With r2SCAN-D4/SMD//B3LYP-D4, we obtain for the Si–Si oxidation reaction between the HO₂⁻ anion and the SiH₂(SiH₃)–SiH₃ molecular cluster model of silicon in water (multistep oxidation, 1 extra explicit water, 1 M etchant) (remark: this method missed its lab check; with so few waters the separated reactants lie too high, so the etchant seems too reactive) a free energy of the pre-reaction complex with respect to the isolated reactants at 25 °C of 22.5 kJ/mol, a free energy of the Si–O bond-forming transition state TS1 relative to the isolated reactants at 25 °C of 25.1 kJ/mol, a Gibbs energy change on forming the intermediate (bond not yet broken) from the isolated reactants at 25 °C of 3.7 kJ/mol, a Gibbs free energy change from the free reactants to the second transition state (Si–O bond forms as the Si–Si and O–O bonds break) at 25 °C of 2.0 kJ/mol and a G(product complex) − G(separated reactants) at 25 °C of -493.7 kJ/mol.

Calculations on the aqueous cleavage of the Si-H bond of SiH-H on an edge of a ten-atom cage cut from silicon and capped with H, as on a (100) face (a cluster model of silicon) by HF with H3O⁺ (3 further explicit waters, etchant at 1 mol/L, its parts already together, direct path with no adduct) with PBE0-D3(BJ)/SMD//B3LYP-D4 (remark: this method missed its lab check) yield a free energy of the pre-reaction complex with respect to the isolated reactants at 25 °C of 28.5 kJ/mol, a Gibbs free energy of activation for Si–F bond formation, Si–H bond cleavage and 3 H transfers at 25 °C relative to the separated reactants of 97.4 kJ/mol and a G(product complex) − G(separated reactants) at 25 °C of -28.0 kJ/mol.